First-principles data

Crystal  Space group  System  Method  Remark  Formation energy [eV]
In₆GaPAs₆  Imm2, No. 44  V_As[0] (site 1 of 6), 28-atom cell, chemical potentials of the pure elements  DFT-PBEsol  -  2.21
Zn6Se5Te  P31m  neutral Te-on-Se antisite (site 2 of 2), 36-atom cell, from the pure elements  DFT-PBEsol  -  0.73
YAg₄Al₈  C2/m, No. 12  V_Al[0] (12-fold site), 26-atom cell, chemical potentials of the pure elements  PET-OMAD-S (machine-learned potential)  -  0.34
Na₂HgBr₄  Cmmm, No. 65  Hgᵢ[0], 28-atom cell, chemical potentials of the pure elements  rMS-RPBEl  doubtful: it includes the strain energy of another functional's geometry  0.86